First-principles data

crystal & space group & case & method & remark & result \\
\hline
Cl6CoSn & R3 & freestanding sheet, 1 monolayer & rev-vdW-DF2 & - & formation energy -0.9 eV/atom \\
NbSe4W & P-6m2 & neutral Se monovacancy (next to 3 W), 24-atom supercell, referenced to the pure elements & r2SCAN meta-GGA & doubtful: it includes the strain energy of another functional's geometry & formation energy 3.7 eV \\
BaNO2Ta & P4/mmm & - & MACE-MPA-0 (machine-learned potential) & - & volume 14 Å³/atom \\
Al4O8Si (001) & C2/m & 7.4-Å-thick slab & DFT (PBE) & - & ionization potential 6.5 eV \\
Co2InZr2 & P4/mbm & Na substitutional on Zr, 12.5% Na doping & DFT (PBEsol) & - & density of states within about 0.4 eV of the Fermi level 1.049 states/eV per atom \\
Ni2GeSi & P21/m & (010) surface, 3.4 Å film & DFT (PBE) & - & surface energy 1.3 J/m2 \\
Pb2BiSb3O6S6 & P1 & - & MACE-MPA-0 (machine-learned potential) & doubtful: it relaxed to a cell whose proportions differ from the given one's by over 8% & bulk modulus 32 GPa \\
Na2Zn2S3 & P21/c & (010) surface, 3.5 Å film & DFT (PBE) & - & electron affinity 2.2 eV \\